DFT results

Formula & Space group & System & Theory & Result \\
\hline
Li₄UO₅ & I4/m, no. 87 & F at the O position, 8h position, fractional coordinates 0.09, 0.71, 0 & r2SCAN with HSE06 band edges & number of unpaired electrons in the +1 charge state 0.00; number of unpaired electrons in the 0 charge state 1 \\
As₂Se₃ & P1̄, no. 2 & As on the Se site, lattice site 2i, frac. coords [0.23, 0.38, 0.24] & r2SCAN+rVV10 with HSE06 band edges & number of unpaired electrons in the +1 charge state 0.00; number of unpaired electrons in the 0 charge state 1; number of unpaired electrons in the -1 charge state 0.00 \\